Computed values

1. orthorhombic CaMo2B6 (Immm, no. 71): r2SCAN meta-GGA calcium 3d density of states at the Fermi energy per eV per calcium atom 0.15, molybdenum 4d density of states at the Fermi energy per eV per molybdenum atom 0.77, boron 2p density of states at the Fermi energy per eV per boron atom 0.19
2. tetragonal La2PS (P4/mmm, no. 123): r2SCAN+rVV10 lanthanum 5d density of states at the Fermi energy per eV per lanthanum atom 0.50, lanthanum 4f density of states at the Fermi energy per eV per lanthanum atom 0.094, phosphorus 3p density of states at the Fermi energy per eV per phosphorus atom 0.082, sulfur 3p density of states at the Fermi energy per eV per sulfur atom 0.043
3. rhombohedral MgCu6Al8 (R-3, no. 148): r2SCAN meta-GGA copper 3d density of states at the Fermi energy per eV per copper atom 0.067, aluminum 3p density of states at the Fermi energy per eV per aluminum atom 0.27
4. tetragonal GdMo4C4 (I4/m, no. 87): r2SCAN meta-GGA gadolinium 5d density of states at the Fermi energy per eV per gadolinium atom 0.31, gadolinium 4f density of states at the Fermi energy per eV per gadolinium atom 0.071, molybdenum 4d density of states at the Fermi energy per eV per molybdenum atom 0.85, carbon 2p density of states at the Fermi energy per eV per carbon atom 0.14
5. Pd5GaSb (P4/mmm): r2SCAN meta-GGA palladium 4d density of states at the Fermi energy per eV per palladium atom 0.087, gallium 4s density of states at the Fermi energy per eV per gallium atom 0.028, gallium 4p density of states at the Fermi energy per eV per gallium atom 0.18, antimony 5s density of states at the Fermi energy per eV per antimony atom 0.020, antimony 5p density of states at the Fermi energy per eV per antimony atom 0.26
6. LaAlGe2 (Cmcm): r2SCAN meta-GGA lanthanum 5d density of states at the Fermi energy per eV per lanthanum atom 0.42, lanthanum 4f density of states at the Fermi energy per eV per lanthanum atom 0.13, aluminum 3p density of states at the Fermi energy per eV per aluminum atom 0.17, germanium 4s density of states at the Fermi energy per eV per germanium atom 0.054, germanium 4p density of states at the Fermi energy per eV per germanium atom 0.24
7. Ta2Rh3Pd3 (Pmmm): r2SCAN meta-GGA tantalum 5d density of states at the Fermi energy per eV per tantalum atom 0.16, rhodium 4d density of states at the Fermi energy per eV per rhodium atom 0.63, palladium 4d density of states at the Fermi energy per eV per palladium atom 0.39
8. tetragonal CeEuO2Br2 (P4mm, no. 99): r2SCAN+rVV10 cerium 5d density of states at the Fermi energy per eV per cerium atom 0.041, cerium 4f density of states at the Fermi energy per eV per cerium atom 4.68, europium 5d density of states at the Fermi energy per eV per europium atom 0.073, europium 4f density of states at the Fermi energy per eV per europium atom 3.64, oxygen 2p density of states at the Fermi energy per eV per oxygen atom 0.088, bromine 4p density of states at the Fermi energy per eV per bromine atom 0.026
9. hexagonal LaIr3Sn2 (P6/mmm, no. 191): r2SCAN meta-GGA lanthanum 5d density of states at the Fermi energy per eV per lanthanum atom 0.46, lanthanum 4f density of states at the Fermi energy per eV per lanthanum atom 0.060, iridium 5d density of states at the Fermi energy per eV per iridium atom 0.42, tin 5s density of states at the Fermi energy per eV per tin atom 0.060, tin 5p density of states at the Fermi energy per eV per tin atom 0.27
10. hexagonal Sc2RuIn3 (P63/mmc, no. 194): r2SCAN meta-GGA scandium 3d density of states at the Fermi energy per eV per scandium atom 0.80, ruthenium 4d density of states at the Fermi energy per eV per ruthenium atom 0.78, indium 5s density of states at the Fermi energy per eV per indium atom 0.021, indium 5p density of states at the Fermi energy per eV per indium atom 0.23
11. tetragonal Mg2Au2Zn (P4/mbm, no. 127): r2SCAN meta-GGA gold 5d density of states at the Fermi energy per eV per gold atom 0.042, zinc 3d density of states at the Fermi energy per eV per zinc atom 0.005
12. tetragonal CaAg2As2 (I4/mmm, no. 139): r2SCAN meta-GGA calcium 3d density of states at the Fermi energy per eV per calcium atom 0.30, silver 4d density of states at the Fermi energy per eV per silver atom 0.065, arsenic 4s density of states at the Fermi energy per eV per arsenic atom 0.061, arsenic 4p density of states at the Fermi energy per eV per arsenic atom 0.52
13. orthorhombic MnZr2N3 (Immm, no. 71): r2SCAN meta-GGA manganese 3d density of states at the Fermi energy per eV per manganese atom 0.60, zirconium 4d density of states at the Fermi energy per eV per zirconium atom 0.39, nitrogen 2p density of states at the Fermi energy per eV per nitrogen atom 0.073
14. LaPtCu (P63/mmc): r2SCAN meta-GGA lanthanum 5d density of states at the Fermi energy per eV per lanthanum atom 0.92, lanthanum 4f density of states at the Fermi energy per eV per lanthanum atom 0.082, platinum 5d density of states at the Fermi energy per eV per platinum atom 0.19, copper 3d density of states at the Fermi energy per eV per copper atom 0.086
15. cubic YAu2Bi (Fm-3m, no. 225): r2SCAN meta-GGA yttrium 4d density of states at the Fermi energy per eV per yttrium atom 0.41, gold 5d density of states at the Fermi energy per eV per gold atom 0.052, bismuth 6s density of states at the Fermi energy per eV per bismuth atom 0.032, bismuth 6p density of states at the Fermi energy per eV per bismuth atom 0.39
16. monoclinic Mg16AuAl12 (Cm, no. 8): r2SCAN meta-GGA gold 5d density of states at the Fermi energy per eV per gold atom 0.068, aluminum 3p density of states at the Fermi energy per eV per aluminum atom 0.33
17. tetragonal Mg5Rh4Au (P4/mmm, no. 123): r2SCAN meta-GGA rhodium 4d density of states at the Fermi energy per eV per rhodium atom 0.52, gold 5d density of states at the Fermi energy per eV per gold atom 0.036
18. rhombohedral CaPd4ZnAl2 (R-3m, no. 166): r2SCAN meta-GGA calcium 3d density of states at the Fermi energy per eV per calcium atom 0.34, palladium 4d density of states at the Fermi energy per eV per palladium atom 0.18, zinc 3d density of states at the Fermi energy per eV per zinc atom 0.009, aluminum 3p density of states at the Fermi energy per eV per aluminum atom 0.47
19. orthorhombic V6SiC4 (Cmcm, no. 63): r2SCAN meta-GGA vanadium 3d density of states at the Fermi energy per eV per vanadium atom 0.84, silicon 3p density of states at the Fermi energy per eV per silicon atom 0.10, carbon 2p density of states at the Fermi energy per eV per carbon atom 0.085
20. Ru3Rh (Pmmn): r2SCAN meta-GGA ruthenium 4d density of states at the Fermi energy per eV per ruthenium atom 0.90, rhodium 4d density of states at the Fermi energy per eV per rhodium atom 0.64
21. monoclinic Li4RhIn (P21/m, no. 11): r2SCAN meta-GGA rhodium 4d density of states at the Fermi energy per eV per rhodium atom 0.68, indium 5s density of states at the Fermi energy per eV per indium atom 0.037, indium 5p density of states at the Fermi energy per eV per indium atom 1.07
22. hexagonal Hf2NiP2 (P63/mmc, no. 194): r2SCAN meta-GGA hafnium 5d density of states at the Fermi energy per eV per hafnium atom 0.26, nickel 3d density of states at the Fermi energy per eV per nickel atom 0.075, phosphorus 3p density of states at the Fermi energy per eV per phosphorus atom 0.029
23. tetragonal Pd2AuZn5 (I4/mmm, no. 139): r2SCAN meta-GGA palladium 4d density of states at the Fermi energy per eV per palladium atom 0.24, gold 5d density of states at the Fermi energy per eV per gold atom 0.056, zinc 3d density of states at the Fermi energy per eV per zinc atom 0.006
24. orthorhombic LaPt2Si (Cmcm, no. 63): r2SCAN meta-GGA lanthanum 5d density of states at the Fermi energy per eV per lanthanum atom 0.69, lanthanum 4f density of states at the Fermi energy per eV per lanthanum atom 0.098, platinum 5d density of states at the Fermi energy per eV per platinum atom 0.33, silicon 3p density of states at the Fermi energy per eV per silicon atom 0.43